Relaxed structures from a DFT study of one He atom in amorphous GeO2

They can include metastable forms, forms that only their symmetry keeps from distorting, and reference structures, such as a clean host or a free molecule. Many lattices were held, and may come from another functional. Learned potentials proposed many of the starting structures, and made any amorphous part.

A cell of the film with one added He (36 Ge, 1 He and 72 O atoms), relaxed in r2SCAN+rVV10:
109
Lattice="12.3282 -0.2045 -0.2751 -0.2056 11.8077 -0.1257 -0.2774 -0.1251 11.403" pbc="T T T"
O 7.532 10.11 -0.058
O 10.753 0.064 0.082
O 0.962 1.56 0.233
O 3.456 6.511 0.195
O 5.721 8.033 0.35
O 7.401 1.302 0.438
Ge 7.4 8.457 0.573
Ge 10.079 4.527 0.68
O 11.224 3.214 0.768
O 0.742 10.686 0.859
Ge 1.332 9.064 0.953
O 4.696 2.958 1.111
O 0.795 5.729 1.117
Ge 4.202 7.775 1.185
O 8.57 3.858 1.299
O 3.057 9.125 1.321
Ge 0.265 2.471 1.579
O 10.475 5.991 1.614
Ge 10.522 0.228 1.84
Ge 8.046 2.243 1.772
Ge 12.145 6.407 2.011
O 0.317 8.292 2.202
O 7.989 8.337 2.192
O 10.374 10.366 2.224
O 11.963 1.058 2.426
O 1.552 3.298 2.367
O 9.204 1.156 2.496
O 4.809 0.342 2.575
Ge 5.086 2.095 2.597
O 4.713 7.516 2.839
O 3.025 5.474 2.921
O 6.778 2.429 2.959
Ge 1.627 4.629 3.519
Ge 8.917 7.875 3.596
O 0.257 5.717 3.744
O 5.943 9.922 3.697
O 5.758 5.031 3.753
O 10.629 8.208 3.785
Ge 11.087 9.932 3.765
O 4.131 2.794 3.877
Ge 4.357 6.128 3.85
O 8.599 6.169 3.885
Ge 4.738 11.174 3.908
O 0.483 10.141 4.272
O 3.258 10.338 4.349
O 1.96 0.927 4.523
Ge 7.103 5.705 4.663
O 10.326 11.192 4.748
O 8.287 8.917 4.886
Ge 2.846 2.371 4.99
Ge 6.543 8.938 5.024
Ge 1.784 11.077 4.953
O 1.841 3.798 5.061
O 6.185 7.196 5.082
O 5.521 0.451 5.292
O 3.591 6.41 5.415
O 7.594 4.636 5.95
Ge 10.776 -0.173 6.541
He 11.623 5.819 6.477
O 5.872 9.609 6.497
O 3.535 2.08 6.575
O 1.759 10.89 6.703
Ge 5.063 1.223 6.784
O -0.037 0.957 6.851
O 4.932 4.425 6.916
Ge 4.157 5.993 7.022
O 9.534 0.903 7.189
O 6.489 2.185 7.181
Ge 6.575 3.948 7.222
O 10.521 10.061 7.198
O 3.288 8.544 7.301
Ge 4.996 8.728 7.745
O 1.186 3.416 7.814
O 9.853 3.772 7.795
O 5.382 7.017 7.789
Ge 1.972 9.554 7.835
O 4.599 0.083 8.038
O 2.792 5.764 8.07
O 0.457 8.731 8.116
Ge 0.575 1.83 8.25
O 9.135 6.575 8.283
Ge 9.907 2.119 8.412
Ge 11.459 9.454 8.545
O 7.278 4.515 8.723
O 7.94 9.151 8.667
Ge 8.991 4.91 8.836
Ge 2.176 4.361 8.907
O 1.947 1.175 9.063
O 11.512 1.809 9.06
O 7.21 0.003 9.233
Ge 3.315 0.121 9.252
O 5.258 9.534 9.272
O 2.513 10.3 9.337
Ge 8.909 7.889 9.419
Ge 6.865 10.166 9.637
O -0.253 11.134 9.562
O 10.514 8.569 9.716
O 8.772 2.218 9.756
O 5.843 2.572 9.871
O 3.35 3.596 9.96
O 1.022 5.15 9.965
Ge 7.213 1.505 10.127
O 9.688 4.966 10.439
O 3.975 0.722 10.755
Ge 4.346 2.448 10.813
O 8.13 7.344 10.904
O 0.886 7.928 10.911
Ge 1.462 6.272 11.204
Ge -0.14 -0.094 11.333

A cell of the film with one added He (36 Ge, 1 He and 72 O atoms), relaxed in r2SCAN+rVV10:
109
Lattice="12.3282 -0.2045 -0.2751 -0.2056 11.8077 -0.1257 -0.2774 -0.1251 11.403" pbc="T T T"
O 7.532 10.111 -0.054
O 10.753 0.062 0.085
O 0.961 1.56 0.238
O 3.456 6.509 0.2
O 7.404 1.301 0.441
O 5.721 8.034 0.354
Ge 7.4 8.459 0.577
Ge 10.079 4.525 0.689
O 11.223 3.211 0.777
O 0.744 10.686 0.86
Ge 1.332 9.063 0.956
O 4.696 2.956 1.116
O 0.795 5.729 1.122
Ge 4.202 7.774 1.189
O 8.571 3.856 1.31
O 3.057 9.123 1.326
Ge 0.265 2.469 1.586
O 10.475 5.989 1.623
Ge 10.521 0.224 1.843
Ge 8.047 2.239 1.778
Ge 12.146 6.407 2.016
O 0.316 8.292 2.204
O 7.988 8.336 2.196
O 10.376 10.362 2.227
O 11.964 1.051 2.428
O 1.55 3.297 2.374
O 9.204 1.15 2.5
O 4.808 0.341 2.58
Ge 5.086 2.093 2.602
O 4.715 7.514 2.843
O 3.026 5.472 2.926
O 6.779 2.424 2.964
Ge 1.626 4.629 3.526
Ge 8.917 7.874 3.6
O 5.942 9.921 3.702
O 5.759 5.03 3.758
O 0.26 5.721 3.75
O 10.629 8.206 3.789
Ge 11.088 9.929 3.768
O 4.132 2.793 3.882
Ge 4.358 6.126 3.855
O 8.599 6.169 3.889
Ge 4.738 11.173 3.914
O 0.484 10.139 4.276
O 3.259 10.337 4.356
O 1.96 0.927 4.529
He 10.606 3.129 4.69
Ge 7.104 5.705 4.668
O 10.327 11.192 4.748
O 8.287 8.919 4.889
Ge 2.846 2.371 4.994
Ge 6.544 8.938 5.029
Ge 1.784 11.077 4.957
O 1.841 3.799 5.067
O 6.185 7.196 5.086
O 5.522 0.452 5.297
O 3.591 6.409 5.419
O 7.595 4.636 5.955
Ge 10.776 -0.169 6.54
O 5.872 9.609 6.502
O 3.535 2.082 6.58
O 1.756 10.891 6.707
Ge 5.063 1.225 6.789
O -0.037 0.96 6.85
O 4.933 4.426 6.921
Ge 4.157 5.994 7.027
O 9.534 0.909 7.187
O 6.49 2.187 7.187
Ge 6.575 3.95 7.227
O 10.522 10.065 7.2
O 3.288 8.545 7.303
Ge 4.996 8.73 7.749
O 1.185 3.418 7.816
O 9.854 3.777 7.8
O 5.382 7.018 7.793
Ge 1.972 9.555 7.838
O 4.599 0.084 8.041
O 2.793 5.765 8.077
O 0.456 8.732 8.119
Ge 0.576 1.831 8.25
O 9.143 6.576 8.291
Ge 9.908 2.123 8.412
Ge 11.459 9.459 8.548
O 7.278 4.519 8.728
O 7.94 9.151 8.671
Ge 8.992 4.911 8.844
Ge 2.175 4.361 8.91
O 1.947 1.176 9.065
O 11.512 1.811 9.06
O 7.21 0.004 9.237
Ge 3.314 0.122 9.254
O 5.258 9.535 9.276
O 2.512 10.3 9.339
Ge 8.912 7.891 9.425
Ge 6.865 10.166 9.64
O -0.251 11.139 9.564
O 10.515 8.577 9.721
O 8.772 2.219 9.756
O 5.843 2.572 9.877
O 3.35 3.594 9.963
O 1.022 5.149 9.969
Ge 7.214 1.506 10.13
O 9.687 4.963 10.448
O 3.973 0.722 10.758
Ge 4.346 2.448 10.818
O 8.132 7.346 10.909
O 0.887 7.926 10.914
Ge 1.463 6.27 11.209
Ge -0.14 -0.094 11.336

A cell of the film with one added He (36 Ge, 1 He and 72 O atoms), relaxed in r2SCAN+rVV10:
109
Lattice="12.3282 -0.2045 -0.2751 -0.2056 11.8077 -0.1257 -0.2774 -0.1251 11.403" pbc="T T T"
O 7.529 10.098 -0.059
O 10.751 0.048 0.077
O 0.959 1.546 0.228
O 3.452 6.501 0.196
O 7.4 1.285 0.43
O 5.718 8.022 0.352
Ge 7.397 8.447 0.574
Ge 10.075 4.513 0.682
O 11.222 3.201 0.765
O 0.738 10.675 0.861
Ge 1.329 9.053 0.956
O 4.692 2.937 1.107
O 0.79 5.717 1.116
Ge 4.199 7.764 1.186
O 8.569 3.838 1.301
O 3.055 9.114 1.324
Ge 0.263 2.458 1.574
O 10.471 5.977 1.616
Ge 10.521 0.213 1.835
Ge 8.043 2.221 1.768
Ge 12.142 6.393 2.012
O 0.317 8.278 2.205
O 7.988 8.327 2.192
O 10.376 10.351 2.22
O 11.961 1.044 2.421
O 1.55 3.283 2.364
O 9.201 1.133 2.492
O 4.804 0.318 2.57
Ge 5.083 2.071 2.592
O 4.71 7.499 2.84
O 3.022 5.458 2.922
O 6.775 2.404 2.953
Ge 1.624 4.612 3.519
Ge 8.914 7.859 3.596
O 0.253 5.699 3.742
O 5.94 9.901 3.695
O 5.756 5.014 3.752
O 10.626 8.194 3.783
Ge 11.084 9.917 3.763
O 4.129 2.773 3.871
Ge 4.355 6.11 3.851
O 8.596 6.154 3.883
Ge 4.733 11.152 3.904
O 0.478 10.124 4.274
O 3.254 10.318 4.348
O 1.956 0.91 4.518
Ge 7.101 5.689 4.662
O 10.322 11.179 4.744
O 8.285 8.9 4.888
Ge 2.844 2.352 4.985
Ge 6.542 8.921 5.024
Ge 1.781 11.062 4.95
O 1.839 3.779 5.058
O 6.182 7.179 5.081
O 5.519 0.432 5.286
O 3.587 6.395 5.414
O 7.592 4.619 5.947
He 11.292 6.318 6.177
Ge 10.774 -0.182 6.536
O 5.87 9.595 6.495
O 3.534 2.061 6.57
O 1.754 10.875 6.7
O -0.04 0.949 6.844
Ge 5.062 1.204 6.778
O 4.927 4.413 6.914
Ge 4.153 5.982 7.022
O 9.532 0.893 7.183
O 6.485 2.172 7.176
Ge 6.569 3.935 7.219
O 10.523 10.051 7.194
O 3.288 8.53 7.295
Ge 4.994 8.717 7.742
O 1.182 3.409 7.812
O 9.854 3.763 7.795
O 5.381 7.005 7.786
Ge 1.97 9.538 7.83
O 4.597 0.064 8.031
O 2.791 5.756 8.074
O 0.454 8.714 8.112
Ge 0.574 1.82 8.244
O 9.134 6.561 8.285
Ge 9.906 2.107 8.407
Ge 11.459 9.442 8.542
O 7.275 4.501 8.719
O 7.937 9.136 8.665
Ge 8.988 4.896 8.837
Ge 2.172 4.352 8.907
O 1.946 1.163 9.053
O 11.511 1.794 9.054
O 7.207 -0.012 9.226
Ge 3.311 0.106 9.243
O 5.255 9.52 9.27
O 2.51 10.285 9.331
Ge 8.908 7.876 9.42
Ge 6.862 10.152 9.635
O -0.25 11.119 9.559
O 8.768 2.205 9.748
O 10.511 8.56 9.713
O 5.839 2.557 9.866
O 3.345 3.582 9.959
O 1.019 5.143 9.963
Ge 7.21 1.49 10.119
O 9.68 4.952 10.442
O 3.97 0.706 10.747
Ge 4.342 2.432 10.809
O 8.129 7.334 10.905
O 0.882 7.919 10.913
Ge 1.458 6.262 11.205
Ge -0.141 -0.109 11.33

A cell of the film with one added He (36 Ge, 1 He and 72 O atoms), relaxed in r2SCAN+rVV10:
109
Lattice="12.3282 -0.2045 -0.2751 -0.2056 11.8077 -0.1257 -0.2774 -0.1251 11.403" pbc="T T T"
O 7.542 10.11 -0.063
He 6.286 5.233 0.018
O 10.752 0.063 0.083
O 0.962 1.559 0.233
O 3.457 6.517 0.197
O 7.404 1.295 0.439
O 5.716 8.054 0.354
Ge 7.4 8.46 0.573
Ge 10.081 4.522 0.685
O 11.225 3.209 0.776
O 0.738 10.686 0.861
Ge 1.327 9.064 0.958
O 4.692 2.948 1.112
O 0.797 5.728 1.121
Ge 4.2 7.782 1.19
O 8.573 3.853 1.304
O 3.05 9.126 1.333
Ge 0.268 2.467 1.582
O 10.476 5.986 1.619
Ge 10.523 0.225 1.841
Ge 8.047 2.237 1.774
Ge 12.146 6.403 2.015
O 0.312 8.29 2.205
O 7.99 8.335 2.191
O 10.374 10.362 2.224
O 11.967 1.05 2.426
O 1.554 3.293 2.37
O 9.206 1.152 2.5
O 4.804 0.336 2.579
Ge 5.085 2.088 2.599
O 4.714 7.514 2.843
O 3.027 5.47 2.922
O 6.778 2.419 2.959
Ge 1.629 4.625 3.522
Ge 8.916 7.872 3.597
O 0.26 5.714 3.748
O 5.941 9.918 3.698
O 5.76 5.029 3.752
O 10.628 8.204 3.786
Ge 11.087 9.927 3.765
O 4.134 2.789 3.881
Ge 4.359 6.124 3.851
O 8.599 6.167 3.889
Ge 4.735 11.169 3.912
O 0.483 10.137 4.271
O 3.258 10.332 4.357
O 1.961 0.923 4.527
Ge 7.102 5.703 4.667
O 10.327 11.188 4.747
O 8.286 8.917 4.885
Ge 2.847 2.366 4.992
Ge 6.543 8.936 5.024
Ge 1.783 11.073 4.955
O 1.843 3.794 5.063
O 6.184 7.194 5.082
O 5.521 0.445 5.296
O 3.592 6.4 5.416
O 7.59 4.635 5.956
Ge 10.776 -0.176 6.54
O 5.871 9.607 6.497
O 3.535 2.076 6.578
O 1.751 10.884 6.705
Ge 5.063 1.22 6.787
O -0.039 0.958 6.851
O 4.928 4.42 6.931
Ge 4.155 5.99 7.025
O 9.533 0.897 7.191
O 6.49 2.183 7.182
Ge 6.573 3.946 7.229
O 10.524 10.056 7.197
O 3.287 8.54 7.3
Ge 4.995 8.727 7.744
O 1.184 3.417 7.818
O 9.852 3.767 7.797
O 5.382 7.015 7.79
Ge 1.969 9.548 7.836
O 4.597 0.078 8.039
O 2.791 5.766 8.076
O 0.455 8.723 8.121
Ge 0.575 1.829 8.25
O 9.142 6.569 8.286
Ge 9.906 2.113 8.413
Ge 11.458 9.452 8.548
O 7.279 4.512 8.729
O 7.936 9.142 8.662
Ge 8.994 4.903 8.84
Ge 2.175 4.36 8.91
O 1.948 1.173 9.062
O 11.512 1.806 9.061
O 7.209 -0.001 9.229
Ge 3.312 0.115 9.251
O 5.258 9.53 9.272
O 2.511 10.293 9.337
Ge 8.908 7.884 9.419
Ge 6.866 10.162 9.633
O -0.253 11.132 9.563
O 10.509 8.571 9.719
O 8.771 2.212 9.756
O 5.839 2.56 9.871
O 3.353 3.596 9.961
O 1.023 5.15 9.97
Ge 7.213 1.498 10.127
O 9.692 4.96 10.443
O 3.968 0.714 10.756
Ge 4.341 2.439 10.814
O 8.122 7.339 10.9
O 0.884 7.928 10.915
Ge 1.463 6.273 11.208
Ge -0.141 -0.095 11.334

A cell of the film with one added He (36 Ge, 1 He and 72 O atoms), relaxed in r2SCAN+rVV10:
109
Lattice="12.3282 -0.2045 -0.2751 -0.2056 11.8077 -0.1257 -0.2774 -0.1251 11.403" pbc="T T T"
O 7.499 10.088 -0.075
O 10.737 0.044 0.074
O 0.944 1.543 0.235
O 3.418 6.438 0.286
O 5.69 7.995 0.343
O 7.389 1.282 0.429
Ge 7.37 8.434 0.551
Ge 10.06 4.516 0.681
O 11.189 3.188 0.783
O 0.724 10.659 0.85
Ge 1.316 9.037 0.955
O 4.681 2.953 1.093
O 0.733 5.691 1.136
Ge 4.181 7.745 1.203
O 8.543 3.846 1.28
O 3.044 9.103 1.313
Ge 0.243 2.455 1.58
O 10.437 5.978 1.628
Ge 10.499 0.214 1.831
Ge 8.028 2.23 1.762
Ge 12.107 6.395 2.03
O 0.306 8.271 2.21
O 7.96 8.304 2.17
O 10.336 10.352 2.218
O 11.945 1.032 2.42
O 1.523 3.287 2.372
O 9.188 1.148 2.49
O 4.779 0.336 2.558
Ge 5.066 2.086 2.578
O 6.757 2.415 2.944
O 2.986 5.468 2.937
O 4.696 7.499 2.858
Ge 1.588 4.618 3.527
Ge 8.897 7.86 3.574
O 5.919 9.919 3.674
O 5.736 5.021 3.778
O 0.22 5.706 3.763
O 10.611 8.191 3.764
Ge 11.062 9.919 3.754
O 4.107 2.793 3.852
Ge 4.327 6.107 3.859
O 8.575 6.16 3.888
Ge 4.715 11.171 3.893
O 0.461 10.137 4.234
O 3.238 10.335 4.343
O 1.94 0.923 4.492
Ge 7.081 5.711 4.678
O 10.316 11.185 4.74
O 8.277 8.927 4.848
Ge 1.756 11.075 4.925
Ge 2.828 2.361 4.967
Ge 6.536 8.944 5
O 1.815 3.782 5.061
O 6.174 7.206 5.092
O 5.506 0.453 5.271
O 3.571 6.39 5.425
O 7.568 4.651 5.972
Ge 10.77 -0.175 6.532
O 5.887 9.628 6.477
O 3.519 2.075 6.551
O 1.701 10.898 6.675
O -0.058 0.979 6.834
Ge 5.05 1.225 6.765
O 4.907 4.421 6.967
Ge 4.136 5.993 7.035
O 9.522 0.888 7.189
O 6.475 2.186 7.167
Ge 6.557 3.948 7.241
O 3.287 8.589 7.219
O 10.531 10.053 7.181
Ge 4.986 8.749 7.705
O 1.172 3.425 7.808
O 9.838 3.762 7.79
O 5.354 7.034 7.786
Ge 1.961 9.563 7.795
O 4.581 0.082 8.015
O 2.763 5.779 8.079
O 0.462 8.72 8.112
Ge 0.563 1.837 8.238
O 9.139 6.562 8.277
Ge 9.897 2.109 8.407
Ge 11.46 9.446 8.535
O 7.272 4.51 8.738
O 7.942 9.143 8.651
Ge 8.987 4.9 8.839
Ge 2.164 4.361 8.906
O 1.935 1.179 9.049
O 11.503 1.805 9.054
O 7.213 -0.005 9.217
Ge 3.301 0.123 9.233
O 5.252 9.545 9.237
O 2.499 10.301 9.301
Ge 8.907 7.879 9.408
Ge 6.861 10.156 9.614
O -0.261 11.127 9.556
He 3.378 7.869 9.743
O 10.511 8.562 9.705
O 8.767 2.21 9.754
O 5.841 2.558 9.86
O 3.364 3.594 9.927
O 1.014 5.11 9.995
Ge 7.209 1.491 10.119
O 9.693 4.957 10.439
O 3.962 0.718 10.737
Ge 4.34 2.443 10.796
O 8.111 7.331 10.882
O 0.872 7.88 10.929
Ge 1.435 6.224 11.247
Ge -0.154 -0.113 11.331

A cell of the film with one added He (36 Ge, 1 He and 72 O atoms), relaxed in r2SCAN+rVV10:
109
Lattice="12.3282 -0.2045 -0.2751 -0.2056 11.8077 -0.1257 -0.2774 -0.1251 11.403" pbc="T T T"
O 7.552 10.123 -0.035
O 10.773 0.066 0.099
O 0.978 1.568 0.248
O 3.476 6.521 0.205
O 5.745 8.042 0.37
O 7.405 1.317 0.456
Ge 7.423 8.471 0.598
Ge 10.099 4.534 0.709
O 11.244 3.221 0.786
O 0.764 10.695 0.873
Ge 1.352 9.072 0.971
O 4.712 2.961 1.138
O 0.818 5.737 1.133
Ge 4.224 7.782 1.199
O 8.591 3.863 1.328
O 3.078 9.13 1.339
Ge 0.285 2.478 1.596
O 10.499 5.998 1.641
Ge 8.064 2.246 1.792
Ge 10.544 0.232 1.856
O 0.339 8.302 2.222
O 8.011 8.35 2.216
O 10.396 10.372 2.245
Ge -0.157 6.62 2.304
O 11.983 1.064 2.443
O 1.574 3.302 2.384
O 9.222 1.155 2.508
O 4.825 0.343 2.608
Ge 5.108 2.094 2.621
O 3.052 5.473 2.933
O 4.736 7.518 2.854
O 6.8 2.427 2.982
Ge 1.653 4.633 3.536
Ge 8.935 7.884 3.623
O 5.955 9.925 3.732
O 5.784 5.036 3.768
O 0.285 5.724 3.76
O 10.646 8.22 3.813
Ge 11.099 9.944 3.792
O 4.157 2.798 3.903
Ge 4.381 6.129 3.864
O 8.62 6.177 3.906
Ge 4.75 11.177 3.943
O 0.494 10.156 4.298
O 3.27 10.34 4.381
O 1.982 0.936 4.553
Ge 7.126 5.709 4.684
O 10.332 11.207 4.767
O 8.303 8.924 4.914
Ge 2.871 2.379 5.015
Ge 1.798 11.085 4.981
O 1.864 3.806 5.079
O 6.205 7.197 5.107
Ge 6.56 8.94 5.057
O 5.531 0.455 5.328
O 3.612 6.41 5.428
O 7.618 4.636 5.967
He 12.04 5.997 6.382
O 5.89 9.611 6.53
Ge 10.783 -0.161 6.561
O 3.552 2.094 6.605
O 1.769 10.897 6.731
Ge 5.077 1.232 6.819
O -0.029 0.967 6.87
O 4.957 4.429 6.929
Ge 4.176 5.994 7.036
O 9.542 0.911 7.217
O 6.509 2.189 7.211
Ge 6.599 3.953 7.241
O 10.541 10.067 7.21
O 3.306 8.55 7.321
O 1.193 3.421 7.835
O 9.866 3.782 7.823
O 5.396 7.018 7.812
Ge 5.012 8.729 7.775
Ge 1.99 9.558 7.857
O 4.608 0.091 8.07
O 2.811 5.762 8.084
O 0.475 8.734 8.137
Ge 0.586 1.833 8.272
O 9.155 6.583 8.308
Ge 9.918 2.128 8.438
Ge 11.478 9.463 8.559
O 7.294 4.523 8.745
O 7.958 9.162 8.689
Ge 2.184 4.367 8.925
Ge 9.006 4.92 8.866
O 1.959 1.18 9.083
O 11.523 1.814 9.083
O 7.214 0.011 9.254
Ge 3.323 0.125 9.283
O 5.275 9.535 9.301
Ge 8.93 7.901 9.441
O 2.527 10.301 9.362
O -0.237 11.145 9.575
O 10.534 8.582 9.734
Ge 6.881 10.173 9.659
O 8.778 2.225 9.778
O 5.841 2.578 9.888
O 3.344 3.602 9.997
O 1.031 5.172 9.971
Ge 7.216 1.516 10.144
O 9.704 4.974 10.468
O 3.977 0.729 10.787
Ge 4.35 2.456 10.841
O 8.153 7.359 10.927
O 0.903 7.938 10.929
Ge 1.481 6.281 11.218
Ge -0.121 -0.088 11.347
